With rev-vdW-DF2, we obtain for Sc(Me-amd)3 adsorbed on Al/Sc-terminated Al3Sc(111) precovered with 10.3 Sc per nm² (2.03 nm² cell, Me-amd: N,N'-dimethylacetamidinate) (remark: the surface itself rearranges) a nearest-neighbour distance from adsorbate Sc to surface Sc of 2.85 Å, a d_min(N–Sc), adsorbate N to surface Sc of 2.11 Å, a d_min(C–Sc), adsorbate C to surface Sc of 2.30 Å, a d_min(H–Sc), adsorbate H to surface Sc of 2.16 Å, a maximum Sc-C bond length within the adsorbate of 2.72 Å and a d(Sc–H) in the adsorbate of 2.26 Å.